First-principles data

formula  system  method  remark  Ti-H bond distance [Å]  shortest Ti–Si bond [Å]  longest Ti–Si bond length [Å]  Ti–C(ads) bond length [Å]  Ti–Al(ads) bond length [Å]
clean (001)-oriented C54 TiSi2 surface  surface Ti atom (bonded to H and 7 Si, and to C and Al of the adsorbate; 0.1 Å above the adsorbate-free surface's top heavy atom) beside intact adsorbed AlMe3, coverage 0.64 × 10¹⁴ cm⁻²  r²SCAN+rVV10  the thin slab distorts; the surface is metastable, as it has a lower form; a bond of the surface opens  2.10  2.57  2.78  2.38  2.93